Calculated properties

At the rev-vdW-DF2//r2SCAN+rVV10 level, the reaction O-[C5H13O2Si]* + HfCl4 → O-HfCl3* + [C5H13O2Si]Cl at a full inhibitor layer of trimethoxy(propyl)silane (bound by Si(nPr)(OMe)3 + H* → SiC5H13O2* + CH4O; 2.8 per nm²), less one molecule per cell, on a-SiO₂ (4.1 OH/nm²) (1.45 nm² cell) (remark: not checked against measurements; one patch of a glass that a learned potential made; the slab has a lower form) shows a reaction energy (from the separated reactants to the adsorbed products) of -0.27 eV.
At the RPBE//rev-vdW-DF2 level, the reaction Ir(Me-amd)(CO)2* → Ir(CO)2* + Me-amd* on Si-terminated IrSi(011) (axes b < a < c) (Me-amd: N,N'-dimethylacetamidinate) (remark: this method puts whole depositions too far uphill) shows a reaction energy (each species adsorbed separately) of -1.31 eV.
At the r2SCAN+rVV10 level, the reaction C6H4N3* + H2 → benzotriazole + H* at a full inhibitor layer of benzotriazole (bound by benzotriazole → C6H4N3* + ½ H2; 4.7 per nm²) on clean Cu(111) (1.48 nm² cell) (remark: this method missed its lab check on layers' densities and losses; other bonds change too) shows a reaction energy (from the separated reactants to the separated products) of 0.99 eV and a desorption energy of the gaseous product of 1.47 eV.
At the optB88-vdW//rev-vdW-DF2 level, the reaction CHCHCCHCHO* + O* → CCHCCHCHO* + OH* on Ru(0001) (remark: not checked against measurements) shows a reaction energy (each species adsorbed separately) of 0.46 eV.
At the RPBE//rev-vdW-DF2 level, Ir(cyclo[C(CHCH₃)CHCHCHCH])* → Ir* + cyclo[C(CHCH₃)CHCHCHCH]* on Al/Ir-terminated IrAl(110) (remark: this method puts whole depositions too far uphill) shows a reaction energy (each species adsorbed separately) of 0.82 eV.
According to rev-vdW-DF2, NHNH(a) → NHN(a) + H(a) on the Rh(111) facet (remark: not checked against measurements) has a reaction energy (each species adsorbed separately) of -0.17 eV.
According to r2SCAN+rVV10//rev-vdW-DF2, decomposition of adsorbed CCHCHC to adsorbed CHCHC and adsorbed atomic carbon on the Mo(321) surface (remark: not checked against measurements) has a reaction energy (each species adsorbed separately) of -0.13 eV.
According to optB88-vdW//rev-vdW-DF2, NH₃_ads + I_ads → NH₂_ads + HI_ads on the Si termination of hexagonal MoSi₂(101̄1) (remark: not checked against measurements; the surface itself rearranges) has a reaction energy (each species adsorbed separately) of 0.87 eV.
At the rev-vdW-DF2 level, the reaction Co(CH3CH(CH2)CH3)(tmeda)Cl* + H* → Co(tmeda)Cl* + CH3CH(CH3)CH3* on Al/Co-terminated CoAl(110) (tmeda: tetramethylethylenediamine) (remark: this method puts whole depositions too far uphill; a bond is so stretched that an adsorbate may be little more than its pieces) shows a reaction energy (each species adsorbed separately) of -0.48 eV.
At the r2SCAN+rVV10 level, the reaction Cl* + H* → HCl(g) (recombinative desorption) at neighbouring atoms of two dimers in one row (Si-Cl and Sn-H) on otherwise clean Si(001)-2×1 (2.36 nm² cell) (remark: not checked against measurements; a state with two lone dangling bonds may have a lower, spin-polarized form) shows a reaction energy (to the separated products) of 1.93 eV, a reaction energy (to the adsorbed products, before desorption) of 1.87 eV and a desorption energy of the gaseous product of 0.07 eV.
According to optB88-vdW//rev-vdW-DF2, decomposition of adsorbed CCF to adsorbed CF and adsorbed atomic carbon on the Ir(111) surface (remark: not checked against measurements) has a reaction energy (each species adsorbed separately) of -1.00 eV.
According to optB88-vdW//r2SCAN+rVV10, the reaction O-H* + HfCl4 → O-HfCl3* + HCl at a full inhibitor layer of bis(dimethylamino)dimethylsilane (bound by SiMe2(NMe2)2 + H* → SiC4H12N* + C2H7N; 2.0 per nm²), less one molecule per cell, on β-Si3N4(0001) with 6.0 OH and 6.0 NH per nm² (1.50 nm² cell) (remark: not checked against measurements; the slab has a lower form) has a reaction energy (from the separated reactants to the separated products) of -0.37 eV.
At the r2SCAN+rVV10 level, the reaction O-H* + Zr(NMe2)4 → O-Zr(NMe2)3* + HNMe2 (first ligand exchange) on hydroxylated monoclinic-phase ZrO₂ (001), bridging OH site density 7.5 per nm² (1.07 nm² cell) (remark: not checked against measurements) shows a reaction energy (from the separated reactants to the separated products, at the best site found) of -2.80 eV.
At the r2SCAN+rVV10 level, the reaction [C6H5N]H* + MoF6 → [C6H5N]MoF5* + HF at a full inhibitor layer of aniline (bound by aniline → C6H6N* + ½ H2; 4.5 per nm²) on bare TiN(100) (1.78 nm² cell) (remark: not checked against measurements) shows a reaction energy (from the separated reactants to the adsorbed products) of -0.38 eV and a reaction energy (from the separated reactants to the separated products) of -0.66 eV.
According to ωB97M-V//r2SCAN+rVV10, the reaction O-H* + Ru(EtCp)2 → O-Ru(EtCp)* + EtCpH (Ru(EtCp)2 = bis(ethylcyclopentadienyl)ruthenium) at a full inhibitor layer of bis(dimethylamino)dimethylsilane (bound by SiMe2(NMe2)2 + H* → SiC4H12N* + C2H7N; 3.1 per nm²), less one molecule per cell, on a-Ta₂O₅ (4.7 OH/nm²) (1.27 nm² cell) (remark: not checked against measurements; one patch of a glass that a learned potential made; the slab has a lower form) has a reaction energy (from the separated reactants to the adsorbed products) of 0.64 eV and a reaction energy (from the separated reactants to the separated products) of 1.98 eV.
At the HSE06-D3(BJ)//r2SCAN+rVV10 with a ωB97M-V cluster correction level, the reaction SiH2(g) → SiH2* (addition to dangling bonds; the Si atom bridges the two sites) at the two atoms of one dimer (bare Si and bare Si) on H-terminated Si(001)-(2×1) except at the reaction site (2.36 nm² cell) (remark: not checked against measurements; a structure isn't fully relaxed) shows a reaction energy (from the separated reactants to the product) of -3.47 eV.
At the r2SCAN+rVV10//rev-vdW-DF2 level, the dissociation step *CH₂CH → *CH₂ + *CH on the (110) facet of RhAl terminated by both Al and Rh (remark: not checked against measurements) shows a reaction energy (each species adsorbed separately) of 1.01 eV.
According to HSE06-D3(BJ)//r2SCAN+rVV10 with a ωB97M-V cluster correction, the reaction Cl* + H* → HCl(g) (recombinative desorption) at two neighbouring rebonded atoms at a step's foot (Si-Cl and Ge-H) on Si(001)-(2×1) with SB steps having rebonded edges and Cl passivation away from the reaction site (4.73 nm² cell) (remark: not checked against measurements) has a reaction energy (to the adsorbed products, before desorption) of 2.38 eV.
According to r2SCAN+rVV10//rev-vdW-DF2, SiH₄* dissociation to SiH₃* + H* over Br-precovered (8.8 nm⁻²), Si-terminated C54-TiSi₂(111) (1.36 nm² cell) (remark: not checked against measurements; the surface itself rearranges; the layer rearranges into a lower form than its reference; an adsorbed state may be short-lived; the layer has a lower arrangement that the search missed; the search may have missed a lower arrangement of the layer; may include a further rebuilding of the surface; the layer is metastable) has a reaction energy (each species adsorbed separately) of 0.41 eV.
According to HSE06-D3(BJ)//r2SCAN+rVV10, the reaction [C4H9S]* + HfCp2Me2 → Me* + [C4H9S]Hf(C5H5)2Me (HfCp2Me2 = bis(cyclopentadienyl)dimethylhafnium) at a full inhibitor layer of butanethiol (bound by BuSH + OH* → C4H9S* + H2O; 3.3 per nm²) on a-HfO₂ (6.7 OH/nm²) (1.19 nm² cell) (remark: not checked against measurements; one patch of a glass that a learned potential made; the separated products may be too high) has a reaction energy (from the separated reactants to the separated products) of 0.42 eV.
At the HSE06-D3(BJ)//r2SCAN+rVV10 level, the etch step (*Ge)GeH3 + H(g) → *Ge• + GeH4(g) (H• breaking the last Ge-Ge back bond; once the site has reacted with 2 H2) on H-covered Ge(111) with one adatom bound to each topmost Ge (1.25 nm² cell) (remark: not checked against measurements; may include the relief of strain in an etched pit) shows a reaction energy (from the separated reactants to the separated products) of -1.52 eV, a reaction energy (from the separated reactants to the adsorbed products, before desorption) of -1.88 eV and a desorption energy of the gaseous product of 0.36 eV.
At the HSE06-D3(BJ)//r2SCAN+rVV10 level, the reaction H* + H* → H2(g) (recombinative desorption) at neighbouring atoms of two dimers in one row (Ge-H and Ge-H) on H-terminated Si₀.₇₅Ge₀.₂₅(001)-(2×1) at the in-plane lattice parameter of Si (−1.0% strain) (2.36 nm² cell) (remark: not checked against measurements; one random arrangement of the alloy) shows a reaction energy (to the separated products) of 1.79 eV, a reaction energy (to the adsorbed products, before desorption) of 1.71 eV and a desorption energy of the gaseous product of 0.08 eV.
According to optB88-vdW//rev-vdW-DF2, the elementary step CH₂CCH* → CH₂C* + CH* over (Ni,Si)-terminated NiSi(010) indexed with b < a < c (remark: not checked against measurements) has a reaction energy (each species adsorbed separately) of 0.04 eV.
According to optB88-vdW//rev-vdW-DF2, the reaction RuF4* → RuF3* + F* on Al-terminated RuAl(100) precovered with 5.6 CH3 per nm² (1.07 nm² cell) (remark: this method puts whole depositions too far uphill; the layer rearranges into a higher form than its reference, and a lower one may exist) has a reaction energy (each species adsorbed separately) of -1.23 eV.
According to optB88-vdW//rev-vdW-DF2, the dissociation step *SiI₃CH₂CHCH₂ → *CH₂CHCH₂ + *SiI₃ on the (100) facet of CoSi terminated by both Co and Si (remark: not checked against measurements) has a reaction energy (each species adsorbed separately) of -1.22 eV.
At the rev-vdW-DF2//r2SCAN+rVV10 level, the reaction imidazole → N2C3H3* + H* (by N-H scission) on clean W(110) (1.13 nm² cell) (remark: not checked against measurements) shows a reaction energy (from the separated reactants to the adsorbed products, with the surface annealed) of -2.73 eV.
At the optB88-vdW//rev-vdW-DF2 level, CH₃N(C)CHCN(CH₂)CH₃* + O* -> CH₃N(C)CHCN(CH)CH₃* + OH* on Co (0001) (remark: not checked against measurements) shows a reaction energy (each species adsorbed separately) of 0.15 eV.
At the RPBE//rev-vdW-DF2 level, the reaction C2H5* → C2H4* + H* on Si-terminated PtSi(011) (axes b < a < c) (remark: not checked against measurements) shows a reaction energy (each species adsorbed separately) of -0.13 eV.
According to RPBE//r2SCAN+rVV10, the reaction In (adatom) + Al (top layer) → In (top layer) + Al (adatom) (an adatom's exchange into the top layer) on clean (101̄0)-oriented AlN surface (1.23 nm² cell) (remark: not checked against measurements) has a reaction energy of 2.25 eV.
At the optB88-vdW//rev-vdW-DF2 level, the transfer of one hydrogen atom from adsorbed COH to the Mo/N-terminated β-Mo₂N(001) surface to leave adsorbed CO (remark: not checked against measurements) shows a reaction energy (each species adsorbed separately) of -0.70 eV.
According to r2SCAN+rVV10//rev-vdW-DF2, the reaction SiCl2I* → SiCl2* + I* on Si-terminated CoSi2(111) (remark: not checked against measurements) has a reaction energy (each species adsorbed separately) of -0.57 eV.
According to r2SCAN+rVV10//rev-vdW-DF2, the reaction Sc(N(CH3)2)2* → Sc(N(CH3)2)* + N(CH3)2* on Al/Sc-terminated Al3Sc(111) (remark: this method puts whole depositions too far uphill) has a reaction energy (each species adsorbed separately) of 0.65 eV.